Simulation summary

monoclinic (P21/c) ZrO2 with In on 12.5% of the cation sites and Nb on 12.5% of the cation sites, stress-free, one quasi-random Zr24In4Nb4O64 cell | LDA (remark: not checked against measurements) | energy relative to the polar orthorhombic Pca2_1 phase -28.0 meV per formula unit
tetragonal (P42/nmc) ZrO2 with Gd on 6.25% of the cation sites, Ge on 3.12% of the cation sites and compensating vacancies on 1.56% of the O sites, stress-free, one quasi-random Zr29Gd2GeO63 cell | HSE06 on r2SCAN+rVV10 geometries (remark: the same calculation in r2SCAN+rVV10 missed its lab check) | energy relative to the polar orthorhombic Pca2_1 phase -22.7 meV per formula unit